DFT results

DFT (PBEsol) gives InGaPSb in R3m a lowest optical phonon frequency at Γ (imaginary shown as negative) of 48.78 cm-1.
DFT (PBE) gives Al4 Mo1 Ni15 in P4/mmm a calculated lowest unoccupied minus highest occupied band energy on the Brillouin-zone sampling grid (can exceed the band gap, 0 if smaller than 0.1 eV) of 0.00 eV.
PW91 predicts that hcp Ag in P63/mmc (remark: doubtful) has an average band velocity magnitude at E_F of 13.02 10⁵ m/s.
DFT (PBE) predicts that Ag1 Cu1 Hg1 I4 in P222 has an E_f of -0.37 eV atom⁻¹.
revPBE predicts that Ag3 Pt1 in Pm-3m (on the lattice of Ag3In) (remark: doubtful) has a DOS within ~0.2 eV of E_F of 0.292 states/eV per atom.
DFT (PBE) predicts that Hf1 Mo2 O8 Zr1 in P2/m has an electron effective mass of 0.88 mₑ.
DFT (PBE) predicts that a free-standing 2D crystal of I1 In1 (+0.5% uniaxial strain in its plane, at right angles to a shortest lattice vector) has an ionization potential of 4.88 eV.
r2SCAN meta-GGA predicts that perovskite LuCrO3 (remark: not the ground state; doubtful: it includes the strain energy of another functional's geometry) has an E_f of -3.18 eV atom⁻¹.